Computed values

| Crystal | Symmetry | System | Functional | Remark | E_em^vert (h⁺ capture, initial q = -2) [eV] |
|---|---|---|---|---|---|
| HfZrO4 | Pc | Si on Hf's site next to a vacancy of O, on the O site with 2 Hf + 1 Zr neighbours at a mean 2.11 Å, net spin 1 μB at charge -1 and 0 μB at charge -2 | r2SCAN | it has rearranged away from the named sites; the host also self-traps holes; such energies were too low in their lab check | 3.10 |